Simulation summary

Q: What does HSE give for Be incorporated on the Ga sublattice complexed with Be incorporated on the Ga sublattice in β-gallium sesquioxide (charge -1, spin 1/2, on the Ga site with 4 O at a mean 1.84 Å and the Ga site with 4 O at a mean 1.84 Å, about Cs symmetry, nucleus: Ga with 4 O at 1.83 to 1.87 Å, 3.45 Å from the atom with the most spin, mean of 2 alike)?
A: The ⁶⁹Ga nuclear quadrupole coupling eQV_zz/h is 18.5 MHz, the η_Q is 0.54, the site spin magnetisation (Voronoi-cell integration) is -0.001 electrons and the integrated p spin density inside the atomic PAW sphere is -0.001 electrons.

Task: estimate the HSE result for As incorporated on the N sublattice complexed with Ca incorporated on the Ga sublattice in gallium mononitride (charge +2, spin 1/2, about C1 symmetry, nucleus: Ga with 3 N at 1.90 to 1.94 Å and 1 As at 2.38 Å, 2.38 Å from the atom with the most spin).
Answer: ⁶⁹Ga nuclear quadrupole coupling eQV_zz/h 33.9 MHz, η_Q 0.32, site spin magnetisation (Voronoi-cell integration) 0.043 electrons, integrated p spin density inside the atomic PAW sphere 0.022 electrons and d-orbital spin population in the atom's PAW sphere 0.009 electrons

Task: estimate the DD-PBE0 on HSE06 geometries result for Ga incorporated on the Zr sublattice complexed with Ta incorporated on the Zr sublattice in monoclinic zirconium(IV) oxide (charge -1, spin 1/2, about C1 symmetry, nucleus: Ga with 6 O at 1.92 to 2.23 Å, part of the defect, 3.71 Å from the atom with the most spin).
Answer: ⁶⁹Ga nuclear quadrupole coupling eQV_zz/h 10.4 MHz and site spin magnetisation (Voronoi-cell integration) 0.002 electrons

Task: estimate the PBEsol on HSE06 geometries result for N incorporated on the O sublattice complexed with an In vacancy defect in indium gallium zinc oxide in P2/m (Ga and Zn ordered in rows, charge +1, spin 1/2, on the In site with 6 O at a mean 2.19 Å and the O site with 1 Ga and 3 In at a mean 2.15 Å, about C1 symmetry, nucleus: Ga with 5 O at 1.86 to 2.11 Å, 2.95 Å from the atom with the most spin).
Answer: ⁶⁹Ga nuclear quadrupole coupling eQV_zz/h 25.6 MHz and site spin magnetisation (Voronoi-cell integration) 0.004 electrons